At the r2SCAN level, Cu3AsSe3 (R3c) shows a calculated minimum direct band gap of 0.940 eV.
At the HSE06@PBE level, t-HfO2 (biaxial ε∥ = -2.4%, (001) plane) shows a calculated minimum direct band gap of 6.470 eV. Experimentally, unstrained HfO2 (phase not stated) has a smallest direct gap of 5.9 eV.